DFT results

crystal & functional & remark & Schottky barrier to the conduction band [eV] & Schottky barrier to the valence band [eV] \\
\hline
tetragonal yttrium disilicide (001)/cesium hexachloroplatinate (110) Schottky contact & r²SCAN+rVV10 with HSE06 band edges & this method failed a lab check: a barrier's change between two metals on one substrate & 0.500 & 2.65 \\